| Crystal | Case | Functional | Remark | Result |
|---|---|---|---|---|
| dissociation of adsorbed CH2OH into adsorbed HCHO and H on Ru(0001) | - | RPBE//rev-vdW-DF2 | not checked against measurements | ΔE_rxn (species adsorbed separately) -0.40 eV |
| the reaction NH2* + O* → NH* + OH* on Ir(211) | - | rev-vdW-DF2 | not checked against measurements | ΔE_rxn (species adsorbed separately) 0.40 eV |
| elementary step Mo(CO)(NO)* + * → Mo(CO)* + NO* on Mo(321) | - | RPBE//rev-vdW-DF2 | this method puts whole depositions too far uphill | ΔE_rxn (species adsorbed separately) 0.54 eV |
| methylated a-SiO2 (SiOCH model) with 2.8 Si-CH3 and 1.4 OH per nm² | reaction O-H* + SiHCl3 → O-SiCl3* + H2, 1.45 nm² cell | r2SCAN+rVV10 | not checked against measurements; one patch of a glass that a learned potential made; the slab may have a lower form | reaction energy before product desorption, relative to the separated reactants -1.38 eV; reaction energy to the fully separated products, referenced to the separated reactants -1.31 eV; gaseous product desorption energy 0.07 eV |
| CH2CH_ad → C2H2_ad + H_ad on PtSi (011) (Si-terminated, axes b < a < c) | - | optB88-vdW//rev-vdW-DF2 | not checked against measurements | ΔE_rxn (species adsorbed separately) 0.00 eV |